r2SCAN with independent particles and HSE06's gap predicts that beta-GaAlO₃ has a constringence of 58.1.
an independent-particle absorption spectrum (r2SCAN+rVV10, shifted to HSE06's gap) gives AcCl₃ in P6₃/m (gap: HSE06, wavelength: 589, thickness: 500) a constringence of 44.6.
an independent-particle absorption spectrum (r2SCAN, shifted to HSE06's gap) predicts that zircon-type LuPO₄ in I4₁/amd (gap: HSE06, wavelength: 589, thickness: 500) has a constringence of 75.4.
an independent-particle absorption spectrum (PBE, shifted to HSE06's gap) gives K2HgSiS4 in I-4 (gap: HSE06, wavelength: 1064, thickness: 500) a constringence of 10.2.
an independent-particle absorption spectrum (r2SCAN+rVV10, shifted to HSE06's gap) predicts that WTeO₅ in P2₁ (gap: HSE06, wavelength: 589, thickness: 500) has a constringence of 17.9.
an independent-particle absorption spectrum (r2SCAN+rVV10, shifted to HSE06's gap) gives Li₂ThCl₆ in P-31m (gap: HSE06, wavelength: 589, thickness: 500) a constringence of 42.5.
an independent-particle absorption spectrum (r2SCAN, shifted to G0W0's gap) predicts that InTiO3 in P-31m has a constringence of 21.3, a variation of the optical absorption onset with polarisation of 0.01 eV, a theoretical maximum solar cell efficiency for a film 500 nm thick of 0.0 %, a linear absorption coefficient at a wavelength of 315 nm of 0.00 per μm, a Δn at 315 nm of 0.204 and a n at 315 nm of 2.41.
an independent-particle absorption spectrum (r2SCAN, shifted to HSE06's gap) gives CsLuF₄ in Cmcm (gap: HSE06, wavelength: 589, thickness: 500) a constringence of 96.8.
an independent-particle absorption spectrum (r2SCAN, shifted to HSE06's gap) gives AlSnSbO₆ in P312 (gap: HSE06, wavelength: 589, thickness: 500) a constringence of 37.3.
an independent-particle absorption spectrum (r2SCAN, shifted to HSE06's gap) gives scrutinyite-type SnO₂ (gap: HSE06, wavelength: 589, thickness: 500) a constringence of 27.8.
r2SCAN with independent particles and HSE06's gap gives ScAcO₃ in R-3c a constringence of 44.2.
an independent-particle absorption spectrum (r2SCAN, shifted to HSE06's gap) predicts that AgInHfBr₆ in R3 (gap: HSE06, wavelength: 589, thickness: 500) has a constringence of 8.4.
an independent-particle absorption spectrum (r2SCAN, shifted to HSE06's gap) gives LiAlF₄ in Cccm (gap: HSE06, wavelength: 589, thickness: 500) a constringence of 140.3.
r2SCAN with independent particles and HSE06's gap gives ThHfO₄ in C2/c a constringence of 49.8.